Computed values

Calculations on orthorhombic Ti5VNiPd (Pmm2, No. 25) (+1.5% isotropic strain within the (100) plane) with PBEsol yield a density of electronic states g(E) within roughly 0.2 eV on either side of the Fermi level of 1.138 states/eV per atom, a strain energy of 5.745 meV per atom and a mean biaxial stress (tension positive) of 4.089 GPa.
Calculations on BaNi2Si (Pmmn) with SevenNet-l3i5 (machine-learned potential) yield a B_0 of 60 GPa.
Calculations on Cu2CrGaO4 (C2/m) with HSE06 yield a highest spin magnetic moment among all atomic sites of 2.858 Bohr magnetons.
With PBEsol, we obtain for rhombohedral Ba2Rh2Al (R-3m, No. 166) (remark: without LO-TO splitting) a maximum zone-center phonon frequency (no LO-TO splitting) of 314 cm^-1.
With HSE06, we obtain for tetragonal Cu2InGaS4 (I-42m, No. 121) an average volume per atom of 20.2 A^3/atom.
Calculations on hexagonal Ti4AuAsC2 (P-6m2, No. 187) (at the lattice parameters of Ti4AuAsN2) with OFR2 yield a density of electronic states g(E) within roughly 0.2 eV on either side of the Fermi level of 0.689 states/eV per atom.
Calculations on SnGe (P63mc) (-0.5% uniaxial strain along [0001]) with PBEsol+SOC yield a density of electronic states g(E) within roughly 0.2 eV on either side of the Fermi level of 0.038 states/eV per atom.
With HSE06+D3(BJ), we obtain for ZnAl2GeO6 (P-3m1) a theoretical smallest direct gap of 0.527 eV.
Calculations on trigonal Cs2Sn2PSb (P3m1, No. 156) with SOGGA11 yield a lowest optical-branch frequency at the BZ center (negative for an imaginary mode) of 23.05 cm^-1.
Calculations on trigonal Mg5ZnTe6 (P-31m, No. 162) with HSE06 yield an average volume per atom of 25.7 A^3/atom.
Calculations on tetragonal VNi2Al3 (P4/mmm, No. 123) with HSE06 yield a theoretical band gap E_g of 0.00 eV.
Calculations on rhombohedral potassium niobium oxide (+1% strain applied along the [1-100] axis) with DSH (remark: doubtful: the cells may differ in a second way, such as a distortion that only some of them made, so their differences needn't come from the stated change) yield a theoretical band gap E_g of 4.48 eV.